Crystal  Space group  System  Method  E_vac − EF [eV]  measured
eta-Hf3N2  -  (01-12) slab  r2SCAN  3.60  -
Heusler AlZrCu2  -  (311) slab  r2SCAN  3.98  -
SrPd2Ga2  P4/nmm  (100) surface  r2SCAN  3.67  -
Heusler SnPd2Dy  -  (100) slab  r2SCAN  4.05  -
Ru2TaZr  P4/mmm, No. 123  (102) slab  r2SCAN  4.39  -
Li3Ag3Sn  P63/m  (12-31) surface  r2SCAN+rVV10  3.95  -
NiLaSb  P63/mmc, No. 194  (10-13) slab, spin polarisation off  r2SCAN  2.72  -
ZnHf3N  Cmcm, No. 63  (130) slab  r2SCAN  3.92  -
Zr8O2N3  C2/m, No. 12  (100) slab  r2SCAN  4.29  -
rhombohedral Co17Y2  -  (10-11) slab  r2SCAN  3.84  -
NbScGe  P4/nmm, No. 129  (001) slab  r2SCAN  2.56  -
CuWTi  P4/nmm, No. 129  (110) slab  r2SCAN  4.71  -
Pd20Sb7  R-3, No. 148  (21-31) slab  r2SCAN+rVV10  4.69  -
Ti6CN  P-31c, No. 163  (11-22) slab  PBEsol  4.09  -
RuMo3Nb4  Pmmm, No. 47  (112) slab  r2SCAN  4.47  -
delta′-NbN  -  (10-11) slab  r2SCAN  3.72  NbN (phase not stated): work function = 3.92 eV
AuTi6Sb  Pm-3, No. 200  (210) slab  r2SCAN  3.81  -
LiNb2O5  Cmmm  (100) surface  r2SCAN  3.02  -
Ni3Sb  Pmmn  (021) surface, no spin  r2SCAN  4.72  -
Ag2Pd3Ba  P6/mmm, No. 191  (21-31) slab  r2SCAN  3.82  -
CuMg2Gd  Cmcm, No. 63  (001) slab  r2SCAN  3.37  -
Mn3Hf2Ge  P63/mmc, No. 194  (11-20) slab  r2SCAN  4.12  -
La3Al4Si6  P-3m1  (10-13) surface  r2SCAN  3.43  -
Zn4Ir  I4/m, No. 87  (101) slab  r2SCAN  4.15  -